formula; symmetry; functional; remark; formation energy from the elements [eV atom⁻¹]; observed
InPd₂Au₃; P6̄m2; r2SCAN; -; -0.15; -
V₃WC₄; P6̄m2; AM05; -; -0.12; -
hexagonal Pd₂Si; -; PBEsol; -; -0.76; formation enthalpy -240 kJ/mol, or -0.828 eV/atom (298 K)
PtPd₂TeS₄Se; P1; r²SCAN+D3(BJ); -; -0.36; -
Cs3AgAuCl2Br3; I4mm; HSE06; -; -1.31; -
ordered Cd₀.₇₅Zn₀.₂₅S; Pmm2; rSCAN; doubtful: it includes the strain energy of another functional's geometry; -0.83; -
ordered TiSe₁.₅Te₀.₅; P6̄m2; LDA; doubtful: it includes the strain energy of another functional's geometry; -0.88; -
ordered PbS₀.₇₅Te₀.₂₅; R3m; LDA; doubtful: it includes the strain energy of another functional's geometry; -0.32; -
CsInS2; R-3m; AM05; -; -1.01; -
YAlGa; P-6m2; r²SCAN+D3(BJ)-ATM; -; -0.67; -
GaInZnTe₂S₂; P1; PBEsol; -; -0.49; -
HgBaPH; P4/nmm; PET-MAD-S 1.6 (machine-learned potential); -; -0.52; -
Sc2InAlN4; Cmmm; PBEsol; -; -1.24; -
SrHfP2; R-3m; PBEsol; -; -1.24; -
InRh₂Ti; P4/mmm; r2SCAN; -; -0.74; -
BiCuAg; I4mm; PET-OMAD-S (machine-learned potential); -; 0.20; -
MgLiRbCl₄; I4mm; HSE06; doubtful: it includes the strain energy of another functional's geometry; -1.89; -
ordered Sr₀.₂₅Ca₀.₇₅Cl₂; Pm3̄m; mBEEF; -; -2.71; -
SiO2; Pnma; r²SCAN+rVV10; -; -2.88; SiO2 (phase not stated): formation enthalpy -911 kJ/mol
GaAu₆Sr₄Si; Fmm2; PBEsol; -; -0.67; -
MgZn2Se2Te; P3m1; BEEF-vdW; -; -0.73; -
ScTiNO2; I212121; HSE06; -; -2.73; -
RbKCsTiOF5; Imm2; PBEsol; -; -2.98; -
Al₅InSb₆; C222; optPBE-vdW; -; -0.21; -